[r2SCAN with HSE06 band edges] zinc-blende GaP [F-43m], As on P's site, with the pure elements as reservoirs (remark: not checked against measurements): formation energy with Fermi level in mid gap = 0.21 eV, most stable charge with Fermi level in mid gap = 0.00 e
[r2SCAN with HSE06 band edges] wurtzite ZnO [P63mc], Zr on Zn's site, with the pure elements as reservoirs (remark: not checked against measurements): formation energy with Fermi level in mid gap = -5.45 eV, most stable charge with Fermi level in mid gap = 2 e
[rev-vdW-DF2 with HSE06 band edges] zinc-blende GeSi [F-43m], Sn on Si's site, with the pure elements as reservoirs (remark: not checked against measurements): formation energy with Fermi level in mid gap = 0.48 eV, most stable charge with Fermi level in mid gap = 0.00 e
[r2SCAN with HSE06 band edges] AlAs, phosphorus replacing arsenic, using elemental reference phases for the atomic chemical potentials (remark: not checked against measurements): formation energy with Fermi level in mid gap = -0.20 eV, most stable charge with Fermi level in mid gap = 0.00 e
[hybrid DFT (HSE06)] wurtzite GaN [P63mc], Ni on Ga's site, with the pure elements as reservoirs (remark: a hybrid suits this metal reservoir poorly; not checked against measurements): formation energy with Fermi level in mid gap = 2.55 eV, most stable charge with Fermi level in mid gap = 0.00 e, formation energy with Fermi level at valence band top (charge 0) = 2.55 eV, formation energy with Fermi level at valence band top (charge -1) = 4.26 eV
[hybrid DFT (HSE06)] CaF2 [Fm-3m], zinc interstitial, using elemental reference phases for the atomic chemical potentials (remark: a lower state may be missing; not checked against measurements): formation energy with Fermi level in mid gap = 2.15 eV, most stable charge with Fermi level in mid gap = 2 e, formation energy with Fermi level at valence band top (charge +2) = -7.29 eV, formation energy with Fermi level at valence band top (charge 0) = 5.04 eV, formation energy with Fermi level at valence band top (charge -2) = 22.45 eV
[rev-vdW-DF2 with HSE06 band edges] molybdenite (MoS2) [P63/mmc], tin replacing sulfur, using elemental reference phases for the atomic chemical potentials (remark: not converged with the cell's size; not checked against measurements): formation energy with Fermi level in mid gap = 2.86 eV, most stable charge with Fermi level in mid gap = -1 e
[rev-vdW-DF2 with HSE06 band edges] GeSi3 [P-4m2], beryllium replacing silicon, ordered alloy, host site 2g (neighbors: 2 × Si, 2 × Ge, ⟨d⟩ = 2.38 Å), μ_i = μ_i(pure element) (remark: not checked against measurements): formation energy with Fermi level in mid gap = 1.31 eV, most stable charge with Fermi level in mid gap = -2 e
[r2SCAN+rVV10 with HSE06 band edges] AsIn, rhodium replacing indium, using elemental reference phases for the atomic chemical potentials (remark: a lower state may be missing; not checked against measurements): formation energy with Fermi level in mid gap = 1.78 eV, most stable charge with Fermi level in mid gap = 1 e
[rev-vdW-DF2 with HSE06 band edges] Dy2O3 [Ia-3], interstitial Li, with the pure elements as reservoirs (remark: a lower state may be missing; the guest's 4f shell is frozen; not checked against measurements): formation energy with Fermi level in mid gap = -0.91 eV, most stable charge with Fermi level in mid gap = 1 e
[r2SCAN with HSE06 band edges] anatase TiO2 [I41/amd], Fe on Ti's site, with the pure elements as reservoirs (remark: not checked against measurements): formation energy with Fermi level in mid gap = 6.28 eV, most stable charge with Fermi level in mid gap = -1 e
[rev-vdW-DF2 with HSE06 band edges] Ge, substitutional zinc impurity, using elemental reference phases for the atomic chemical potentials (remark: an unsure finite-size correction; not checked against measurements): formation energy with Fermi level in mid gap = 0.59 eV, most stable charge with Fermi level in mid gap = -2 e
[r2SCAN with HSE06 band edges] GaInO4Zn [R3m], tin replacing indium, using elemental reference phases for the atomic chemical potentials (remark: not checked against measurements): formation energy with Fermi level in mid gap = -0.90 eV, most stable charge with Fermi level in mid gap = 1 e
[r2SCAN with HSE06 band edges] wurtzite AlN [P63mc], interstitial Li, with the pure elements as reservoirs (remark: a lower state may be missing; not checked against measurements): formation energy with Fermi level in mid gap = 1.33 eV, most stable charge with Fermi level in mid gap = 1 e
[r2SCAN with HSE06 band edges] Al7BN8 [Cm], interstitial C, an ordered alloy, with the pure elements as reservoirs (remark: a lower state may be missing; not checked against measurements): formation energy with Fermi level in mid gap = 4.03 eV, most stable charge with Fermi level in mid gap = 2 e
[r2SCAN with HSE06 band edges] zinc-blende GaAs [F-43m], Sb on Ga's site, with the pure elements as reservoirs (remark: not checked against measurements): formation energy with Fermi level in mid gap = 2.53 eV, most stable charge with Fermi level in mid gap = 1 e
[rev-vdW-DF2 with HSE06 band edges] hafnon (HfO4Si), fluorine replacing oxygen, using elemental reference phases for the atomic chemical potentials (remark: not checked against measurements): formation energy with Fermi level in mid gap = 0.61 eV, most stable charge with Fermi level in mid gap = 1 e
[r2SCAN with HSE06 band edges] beta-N4Si3 [P63/m], platinum interstitial, using elemental reference phases for the atomic chemical potentials (remark: a lower state may be missing; not checked against measurements): formation energy with Fermi level in mid gap = 4.50 eV, most stable charge with Fermi level in mid gap = 0.00 e
[rev-vdW-DF2 with HSE06 band edges] TeZn, carbon replacing zinc, using elemental reference phases for the atomic chemical potentials (remark: not checked against measurements): formation energy with Fermi level in mid gap = 5.26 eV, most stable charge with Fermi level in mid gap = 0.00 e
[rev-vdW-DF2 with HSE06 band edges] tetragonal O3PbTi, magnesium replacing lead, using elemental reference phases for the atomic chemical potentials (remark: not checked against measurements): formation energy with Fermi level in mid gap = -2.15 eV, most stable charge with Fermi level in mid gap = 0.00 e
[hybrid DFT (HSE06)] 2H-Se2W [P63/mmc], iron replacing tungsten, using elemental reference phases for the atomic chemical potentials (remark: a hybrid suits this metal reservoir poorly; not checked against measurements): formation energy with Fermi level in mid gap = 2.66 eV, most stable charge with Fermi level in mid gap = -1 e, formation energy with Fermi level at valence band top (charge 0) = 2.77 eV, formation energy with Fermi level at valence band top (charge -1) = 3.42 eV, formation energy with Fermi level at valence band top (charge -2) = 4.59 eV
[r2SCAN with HSE06 band edges] Al7GaN8 [Cm], zirconium replacing gallium, ordered compound, μ_i set to the pure elements (remark: not checked against measurements): formation energy with Fermi level in mid gap = -1.12 eV, most stable charge with Fermi level in mid gap = 1 e
[hybrid DFT (HSE06)] YAl3N4 [Cm], Sn on Al's site, an ordered alloy, on the 2a site with 4 N neighbours at a mean 1.96 Å, with the pure elements as reservoirs (remark: not checked against measurements): formation energy with Fermi level in mid gap = 2.92 eV, most stable charge with Fermi level in mid gap = 1 e, formation energy with Fermi level at valence band top (charge +1) = 1.05 eV, formation energy with Fermi level at valence band top (charge -1) = 6.66 eV
[hybrid DFT (HSE06)] cassiterite (O2Sn), magnesium interstitial, using elemental reference phases for the atomic chemical potentials (remark: a lower state may be missing; not checked against measurements): formation energy with Fermi level in mid gap = -3.64 eV, most stable charge with Fermi level in mid gap = 2 e, formation energy with Fermi level at valence band top (charge +2) = -6.51 eV
[r2SCAN with HSE06 band edges] ferroelectric orthorhombic HfO2, palladium interstitial, using elemental reference phases for the atomic chemical potentials (remark: a lower state may be missing; not checked against measurements): formation energy with Fermi level in mid gap = 5.56 eV, most stable charge with Fermi level in mid gap = 0.00 e
[r2SCAN+rVV10 with HSE06 band edges] zinc-blende GaSb [F-43m], interstitial Cr, with the pure elements as reservoirs (remark: an unsure finite-size correction; a lower state may be missing; not checked against measurements): formation energy with Fermi level in mid gap = 1.61 eV, most stable charge with Fermi level in mid gap = 1 e
[rev-vdW-DF2 with HSE06 band edges] N5Ta3 [Cmcm], magnesium replacing tantalum, 8f site, CN = 6 (N), mean bond length 2.09 Å, with elemental-phase reservoirs (remark: not checked against measurements): formation energy with Fermi level in mid gap = 3.57 eV, most stable charge with Fermi level in mid gap = -3 e
[hybrid DFT (HSE06)] O4SiZr [I41/amd], phosphorus replacing zirconium, using elemental reference phases for the atomic chemical potentials (remark: a hybrid suits this metal reservoir poorly; not checked against measurements): formation energy with Fermi level in mid gap = 9.98 eV, most stable charge with Fermi level in mid gap = -1 e, formation energy with Fermi level at valence band top (charge +1) = 7.74 eV, formation energy with Fermi level at valence band top (charge -1) = 13.21 eV, formation energy with Fermi level at valence band top (charge -2) = 19.37 eV, formation energy with Fermi level at valence band top (charge -3) = 25.59 eV
[rev-vdW-DF2 with HSE06 band edges] cubic Y2O3 [Ia-3], C on O's site, with the pure elements as reservoirs (remark: not checked against measurements): formation energy with Fermi level in mid gap = 9.09 eV, most stable charge with Fermi level in mid gap = 2 e
[r2SCAN+rVV10 with HSE06 band edges] wurtzite CdS [P63mc], nitrogen replacing sulfur, using elemental reference phases for the atomic chemical potentials (remark: not checked against measurements): formation energy with Fermi level in mid gap = 3.64 eV, most stable charge with Fermi level in mid gap = -1 e
[rev-vdW-DF2 with HSE06 band edges] 4H-CSi [P63mc], argon interstitial, using elemental reference phases for the atomic chemical potentials (remark: a lower state may be missing; not checked against measurements): formation energy with Fermi level in mid gap = 13.13 eV, most stable charge with Fermi level in mid gap = 1 e
[hybrid DFT (HSE06)] tetragonal BaO3Ti, copper interstitial, using elemental reference phases for the atomic chemical potentials (remark: the perfect host is probably unstable at 0 K; a lower state may be missing; not checked against measurements): formation energy with Fermi level in mid gap = 1.83 eV, most stable charge with Fermi level in mid gap = 2 e, formation energy with Fermi level at valence band top (charge +3) = -2.50 eV, formation energy with Fermi level at valence band top (charge +2) = -1.53 eV, formation energy with Fermi level at valence band top (charge +1) = 1.08 eV